We ran HSE06 hybrid DFT on Cu3Pt3S8 (space group R-3m) and found that its calculated bandgap energy is 0.0 eV. We ran r2SCAN meta-GGA on CrCuAl (space group P4/nmm) and found that its highest magnetic moment on any atom is 2.12 μ_B, its saturation magnetisation μ_0M_s is 0.00 T, its absolute spin polarisation at the Fermi level is 0.00 % and its lowest energy among non-FM spin configurations, referenced to FM is -129 meV per magnetic atom. When monoclinic hafnium tritelluride (HfTe3) (space group P21/m, monoclinic) is calculated with rev-vdW-DF2, the D_calc is 8.10 g/cm³, the formation energy with respect to competing phases is -6 meV atom⁻¹ and the DOS(E_F) is 0.33 per eV per atom. When cubic AgAuCd2 (space group Fm-3m, cubic) is calculated with r2SCAN meta-GGA, the formation energy per atom is -0.2 eV/atom. We ran HSE06 hybrid DFT on triclinic Cd16ReSi15N32 (space group P1, triclinic) and found that its calculated bandgap energy is 0.0 eV. We ran r2SCAN+rVV10 on hexagonal Y5Tl3 (space group P63/mcm, hexagonal) and found that its D_calc is 7.60 g/cm³, its formation energy with respect to competing phases is 12 meV atom⁻¹, its E_coh per atom is 4.08 eV/atom and its DOS(E_F) is 1.07 per eV per atom. We ran r2SCAN meta-GGA on Co2Si (space group Pnma) and found that its formation energy per atom is -0.3 eV/atom. Experimentally, it has a formation enthalpy of -115 kJ/mol (298 K). We ran a hydrogen-like model (on r2SCAN+rVV10's band mass) on substitutional cadmium on the indium site (Cd(In)) in cubic ordered In0.25Al0.75Sb (space group P-43m, cubic) (remark: a hydrogen-like estimate) and found that its acceptor charge transition level referenced to the VBM is 0.05 eV and its distance of the deepest charge transition level from the closer band edge is 0.05 eV.